DFT results

Compound  Case  Method  Mean Born effective charge of Ce [e]  Mean Born effective charge of Hf [e]  Mean Born effective charge of O [e]
tetragonal polymorph of HfO2 (P42/nmc) with cerium replacing 6.25% of the host cations  polar-phase (001) in-plane lattice, ε_∥ = 0%, this phase in its lowest-energy epitaxial orientation, single quasirandom Hf30Ce2O64 supercell  r2SCAN+rVV10  5.35  5.29  -2.65